First-principles data

DFT-r2SCAN predicts that a Ga atom (bonded to 4 O; 3.36 Å from the defect) at an O vacancy (charge 0; the missing O was bonded to 2 In and 1 Ga; nearest metals Ga at 1.6 Å, In at 1.8 Å, In at 2.4 Å, Ga at 3.4 Å and In at 3.6 Å) in low-density amorphous InGaZnO4 (4.75 g/cm³) (remark: not checked against measurements; a learned potential made the glass; with the core hole its sign may differ) has a Ga 1s XPS binding energy shift (initial-state approximation) referenced to the mean of all Ga sites in the defect-free film of -0.28 eV and an initial-state chemical shift of the Ga 1s XPS binding energy from the same atom's defect-free value of -0.10 eV.
DFT-r2SCAN predicts that (10-12)[1-210] symmetric tilt grain boundary in hcp Os (remark: not checked against measurements) has a separation work of 6.47 J/m².